{"formula": "LuSbO4", "sg": "No. 141", "case": "cell parameters taken from LuVO4", "xc": "HSE06", "remark": "doubtful: two programs disagree under PBEsol", "calculated band-gap energy [eV]": 4.5}
{"formula": "Ga7P5Sb2", "sg": "No. 160", "case": "+1.5% biaxial strain parallel to (10-10), zero out-of-plane strain", "xc": "PBEsol+D3", "calculated band-gap energy [eV]": 0.0}
{"formula": "TeAsI", "sg": "No. 5", "xc": "MS1", "calculated band-gap energy [eV]": 0.7}
{"formula": "ordered Hf0.5Zr0.5Ta0.5Nb0.5Sn", "sg": "No. 5", "xc": "GGA-PBEsol", "calculated band-gap energy [eV]": 0.0}
{"formula": "intermetallic CoRu2Pd", "sg": "No. 123", "xc": "PBEsol+DMFT", "calculated band-gap energy [eV]": 0.0}
{"formula": "Pt5SSe4Te5", "sg": "P3m1", "case": "+1% biaxial strain in the (0001) plane", "xc": "HSE12", "calculated band-gap energy [eV]": 0.0}
{"formula": "Ag2HgSnSTe3", "sg": "No. 8", "case": "+1.6% biaxial strain parallel to (010), zero out-of-plane strain", "xc": "HSE06", "calculated band-gap energy [eV]": 0.4}
{"formula": "intermetallic Pd3Cd", "sg": "No. 221", "xc": "optB88-vdW", "calculated band-gap energy [eV]": 0.0}
{"formula": "C6H8N2O2", "sg": "No. 14", "xc": "r²SCAN+D3(BJ)", "calculated band-gap energy [eV]": 2.4}
{"formula": "kesterite-type copper zinc tin sulfide", "xc": "HSE06", "calculated band-gap energy [eV]": 1.5}
{"formula": "bismuth monotelluride", "sg": "No. 225", "xc": "MS1", "calculated band-gap energy [eV]": 0.0}
{"formula": "β-Ga2Se3", "sg": "Cc", "xc": "M05-2X", "calculated band-gap energy [eV]": 4.7, "expt.": "band gap = 1.98 eV (β, 300 K, indirect, optical absorption)"}